DFT results

[r2SCAN+rVV10] PbThF6 (P2/c, monoclinic): E_above_hull = 46 meV per atom, atomisation energy per atom = 5.61 eV/atom, mass per unit volume = 7.38 g cm⁻³, formation energy E_f calculated with spin–orbit coupling (SOC) = -3.714 eV/atom
[r2SCAN meta-GGA] Ti5Sn3N (P63/mcm, hexagonal): mean imaginary part of the interband dielectric function from 800 to 2500 nm = 30